Crystal  Symmetry  Case  Functional  Remark  Result
triclinic ordered MoS0.5Se1.5  P-1  -  rev-vdW-DF2  -  lattice constant a 3.268 Å; lattice constant b 5.657 Å; lattice constant c 13.29 Å
CuNiTe2  -  (10-10) film, about 7 Å thick, with Se for the outermost Te  PBEsol  -  work function 5.09 eV
trigonal ScGe2SbSe5  P3m1  -  rev-vdW-DF2  doubtful  hole mass (harmonic mean over directions) 0.821 m_e
trigonal HfSSe  P-3m1  two-dimensional crystal, thickness of 2 layers  PBE+D3(BJ)  -  mean distance to the nearest neighbour 2.585 Å; height between the outermost atoms 8.959 Å; mean spacing of the layers 5.844 Å